Computed values

Within WC, LaCo3Si2 (P6/mmm) (remark: without LO-TO splitting) is found to have a top zone-centre optical mode of 424 cm⁻¹.